Computed values

the aqueous conversion of [Cu(HSO4)(H2O)5]⁺ (octahedral, doublet, ligand bound by 1 sulfuryl O, protonated at sulfuryl O) to [Cu(HSO4)(H2O)4]⁺ (square pyramidal, doublet, ligand bound by 1 sulfuryl O, protonated at sulfuryl O) (balanced by liquid water; ligand, in any protonation state: sulfate) was studied in ωB97M-V/SMD//B3LYP-D4 with no outer waters (remark: not checked against measurements), where its standard Gibbs energy change at 25 °C equals 10.6 kJ/mol.
the aqueous conversion of [Ga(HP2O7)(OH)(H2O)3]⁻ (octahedral, singlet, ligand bound by 2 phosphoryl O, protonated at phosphoryl O) to [Ga(H2P2O7)(OH)2(H2O)2]⁻ (octahedral, singlet, ligand bound by 2 phosphoryl O, protonated at phosphoryl O ×2) (balanced by liquid water; ligand, in any protonation state: pyrophosphate) was studied in r²SCAN-D4/SMD//B3LYP-D4 with no outer waters (remark: not checked against measurements), where its standard Gibbs energy change at 25 °C equals 0.1 kJ/mol.
Within LC-ωPBE-D3(BJ)/SMD//B3LYP-D4 with no outer waters, the aqueous conversion of [MoO3F2(H2O)]²⁻ (distorted octahedral, singlet) to [MoO3F2]²⁻ (trigonal bipyramidal, singlet) (balanced by liquid water) (remark: not checked against measurements) is found to have a standard Gibbs energy change at 25 °C of -16.7 kJ/mol.
Within ωB97M-V/SMD//B3LYP-D4 with no outer waters, the aqueous conversion of [Mn(OH)3(H2O)]⁻ (distorted tetrahedral, sextet) to [Mn(OH)3]⁻ (trigonal planar, sextet) (balanced by liquid water) (remark: not checked against measurements) is found to have a standard Gibbs energy change at 25 °C of 13.3 kJ/mol.
Within LC-ωPBE-D3(BJ)/SMD//B3LYP-D4 with no outer waters, the aqueous conversion of [Zn(C2H4NO2)(H2O)4]⁺ (octahedral, singlet, ligand bound by 1 O on N and 1 carbonyl O, protonated at amide N) to [Zn(C2H4NO2)(H2O)3]⁺ (trigonal bipyramidal, singlet, ligand bound by 1 O on N and 1 carbonyl O, protonated at amide N) (balanced by liquid water; ligand, in any protonation state: acetohydroxamate) (remark: not checked against measurements) is found to have a standard Gibbs energy change at 25 °C of -1.2 kJ/mol.
Within r²SCAN-D4/SMD//B3LYP-D4 with no outer waters, the aqueous conversion of [Mn(OH)(H2O)5]⁺ (octahedral, sextet) to [Mn(OH)(H2O)3]⁺ (tetrahedral, sextet) (equation balanced using liquid H2O) (remark: not checked against measurements) is found to have a standard Gibbs energy change at 25 °C of 22.7 kJ/mol.
Within LC-ωPBE-D3(BJ)/SMD//B3LYP-D4 with no outer waters, the aqueous conversion of [Sc(H3SiO4)(H2O)5]²⁺ (octahedral, singlet, ligand bound by 1 O, protonated at O ×3) to [Sc(H3SiO4)(H2O)7]²⁺ (dodecahedral, singlet, ligand bound by 1 O, protonated at O ×3) (balanced by liquid water; ligand, in any protonation state: silicate) (remark: not checked against measurements) is found to have a standard Gibbs energy change at 25 °C of 45.1 kJ/mol.
the aqueous conversion of [Cu(C2H6O7P2)(H2O)]⁻ (distorted T-shaped, singlet, ligand bound by 2 phosphoryl O, protonated at alcohol O and phosphoryl O ×2) to [Cu(C2H6O7P2)(H2O)2]⁻ (tetrahedral, singlet, ligand bound by 2 phosphoryl O, protonated at alcohol O and phosphoryl O ×2) (balanced by liquid water; ligand, in any protonation state: 1-hydroxyethane-1,1-diphosphonate) was studied in ωB97M-V/SMD//B3LYP-D4 with no outer waters (remark: not checked against measurements), where its standard Gibbs energy change at 25 °C equals 5.8 kJ/mol.
Within r²SCAN-D4/SMD//B3LYP-D4 with no outer waters, the aqueous conversion of [Ag(HSO4)(H2O)3] (roughly tetrahedral, singlet, ligand bound by 1 sulfuryl O, protonated at sulfuryl O) to [Ag(HSO4)(H2O)2] (T-shaped, singlet, ligand bound by 1 sulfuryl O, protonated at sulfuryl O) (balanced by liquid water; ligand, in any protonation state: sulfate) (remark: not checked against measurements) is found to have a standard Gibbs energy change at 25 °C of 3.0 kJ/mol.
the aqueous conversion of [ZrBr(OH)3(H2O)2] (distorted octahedral, singlet) to [ZrBr(OH)3(H2O)] (trigonal bipyramidal, singlet) (balanced by liquid water) was studied in r²SCAN-D4/SMD//B3LYP-D4 with no outer waters (remark: not checked against measurements), where its standard Gibbs energy change at 25 °C equals 26.2 kJ/mol.
the aqueous conversion of [Bi(C2H6O7P2)(H2O)6]⁺ (dodecahedral, singlet, ligand bound by 2 phosphoryl O, protonated at alcohol O and phosphoryl O ×2) to [Bi(C2H6O7P2)(H2O)4]⁺ (octahedral, singlet, ligand bound by 2 phosphoryl O, protonated at alcohol O and phosphoryl O ×2) (balanced by liquid water; ligand, in any protonation state: 1-hydroxyethane-1,1-diphosphonate) was studied in ωB97M-V/SMD//B3LYP-D4 with no outer waters (remark: not checked against measurements), where its standard Gibbs energy change at 25 °C equals -1.6 kJ/mol.
the aqueous conversion of [MoO2(C2H2O3)(OH)(H2O)]⁻ (distorted octahedral, singlet, ligand bound by 1 alcohol O and 1 carboxyl O) to [MoO2(C2H2O3)(OH)]⁻ (square pyramidal, singlet, ligand bound by 1 alcohol O and 1 carboxyl O) (balanced by liquid water; ligand, in any protonation state: glycolate) was studied in PBE0-D3(BJ)/SMD//B3LYP-D4 with no outer waters (remark: not checked against measurements), where its standard Gibbs energy change at 25 °C equals -12.2 kJ/mol.